Computed values

With HSE06, we obtain for Nb6SeS in Pm-3 (remark: doubtful: it includes the strain energy of another functional's geometry) a ΔH_mix relative to Nb3S (Pm-3n) and Nb3Se (Pm-3n) of 6.887 meV/atom. With SOGGA, we obtain for orthorhombic Lu6PS4 in Cmcm a density of electronic states g(E) within roughly 0.4 eV on either side of the Fermi level of 0.518 states/eV per atom. With LDA, we obtain for a sheet of Ge8Se3STe4 an ionization potential (IP) of 4.3 eV. Calculations on the monoclinic Zn3Cd2SSe4(100) surface in C2 (9.1 Å slab) with r2SCAN yield a surface energy of 0.8 J m⁻². Calculations on neutral antisite U on the Ba sublattice in cubic ZnUBa2O6 in Fm-3m (cell size N_atoms = 40) with PBEsol yield a mean outward relaxation of the nearest neighbours around the defect of -0.140 Å and a maximum displacement of a host atom from its unrelaxed position of 0.752 Å. Calculations on a sheet of monoclinic Pt2SSe2Te in P21 (number of layers: 1) with HSE12+SOC yield a calculated lowest direct bandgap of 2.729 eV. With r2SCAN, we obtain for tetragonal TiNi in I4/mmm a calculated E_gap of 0.0 eV. Experimentally, TiNi (phase not stated) has a band gap of 0 eV (metallic, no gap). Calculations on neutral antisite Zr on the Hf sublattice in monoclinic ZrHfCa2Sb4 in P2/m (32-atom supercell, referenced to the pure elements) with revTPSS (remark: doubtful: it includes the strain energy of another functional's geometry) yield an energy of formation of -0.4 eV. With r2SCAN, we obtain for Zn substituting for Al (site 1 of 2) in Ba2Al3 in P-1 (1 in 18) a density of electronic states g(E) within roughly 0.4 eV on either side of the Fermi level of 0.558 states/eV per atom. With PBEsol, we obtain for the orthorhombic AlWO4(010) surface in Cmmm (13.3 Å slab) a work function of 5.1 eV. Calculations on Ca substituting for Lu in Lu2Ti2O7 in C2/m (1 in 6) with PBEsol (remark: doubtful: the moment doesn't fit the electron count, so bands are partly filled on this k-mesh) yield a calculated widest band gap in the vicinity of the Fermi level of 3.674 eV and a calculated E_LUMO − E_HOMO of 0.000 eV. Calculations on monoclinic Bi2Sb2S3Te3 in P2/m with PET-MAD-S 1.6+D3(BJ) (machine-learned potential) yield a ΔEf of -0.3 eV atom⁻¹. With mTASK, we obtain for rhombohedral AlZn2Ba in R3m a density of electronic states g(E) within roughly 0.4 eV on either side of the Fermi level of 0.518 states/eV per atom. With r2SCAN-L, we obtain for triclinic ZnMg4STe2Se2 in P1 an electron effective mass m* of 0.21 m₀. With PBEsol, we obtain for Br substituting for Cl in Na2H4BO4Cl in P4/nmm (1 in 4) a substitution energy E_sub of 0.5 eV. Calculations on the (010) surface of Rb2PdO2 in Immm (9.2 Å film) with r2SCAN+D3(BJ)-ATM yield an EA of 2.3 eV. Calculations on a neutral Mg vacancy in MgFe3C in Pm-3m (35-atom cell, from the pure elements) with r2SCAN (remark: doubtful) yield an energy of formation of 2.0 eV. With PBEsol, we obtain for Pb replacing La in rhombohedral CrLaO3 (sublattice concentration 1/8) a substitution energy E_sub of 5.9 eV. Calculations on tetragonal Ga3ZnCa in I4mm with OFR2 yield a calculated E_gap of 0.0 eV. Calculations on the (110) surface of Pb6S5Te in P2/m (11.0 Å film) with r2SCAN+rVV10 yield a surface energy of 0.5 J m⁻². Calculations on Sb substituting for As (site 3 of 5) in In4Ga2PAs5 in Pmm2 (1 in 10) with LDA (remark: doubtful: it includes the strain energy of another functional's geometry) yield a substitution energy E_sub of 0.5 eV. With r2SCAN+rVV10, we obtain for orthorhombic Ni12FeMn3 in Cmmm a density of electronic states g(E) within roughly 0.4 eV on either side of the Fermi level of 0.533 states/eV per atom, a spin polarisation of the electronic states near the Fermi level of -32.95 % and a maximum local spin moment of 3.634 μB. With LDA, we obtain for the tetragonal Zn4Mg5(100) surface in I4/mmm (13.1 Å slab) a density of electronic states g(E) within roughly 0.2 eV on either side of the Fermi level of 0.396 states/eV per atom. Calculations on the (001) surface of YRh2Zn4 in P42/mnm (10.3 Å film) with PBEsol yield a surface energy of 1.5 J m⁻². Calculations on cubic NaFr2AsBr6 in Fm-3m with PET-MAD-S 1.6+D3(BJ) (machine-learned potential) yield a bulk elastic modulus of 24 GPa. Calculations on the tetragonal Pb2AcNaS4(100) surface in I4/mmm (14.8 Å slab) with HSEsol yield a calculated E_gap of 1.6 eV. With HSE06+D3, we obtain for a sheet of monoclinic Ga2In6TeSe7 in Cm (number of layers: 1) (remark: doubtful) an ionization potential (IP) of 6.3 eV. Calculations on Sn replacing As in monoclinic ZrBaAs2O8 in C2/m (sublattice concentration 1/8) with r2SCAN+rVV10 yield a total spin moment per cell of 1 μB and a maximum local spin moment of 0.791 μB. With PBEsol, we obtain for the (001) surface of FeSb2 in Pnnm (7.8 Å film) (remark: doubtful: the average over energy may be far from the value at the Fermi level itself, and can even change the other way) a density of electronic states g(E) within roughly 0.2 eV on either side of the Fermi level of 0.909 states/eV per atom. Calculations on tetragonal HgMnC4N4S4 in I-4 with PBEsol+DMFT yield a largest paramagnetic-state d-shell local moment at long times of 4.709 μB and a max. d-shell μ_inst of 4.740 μB. With r2SCAN, we obtain for a neutral vacancy on the Ti sublattice (site 1 of 2) in orthorhombic VTi2ZrN4 in F222 (cell size N_atoms = 32) a mean outward relaxation of the nearest neighbours around the defect of 0.107 Å and a maximum displacement of a host atom from its unrelaxed position of 0.151 Å. With r2SCAN+rVV10, we obtain for the tetragonal OsCeSi3(100) surface in I4mm (10.4 Å slab) a work function of 4.3 eV.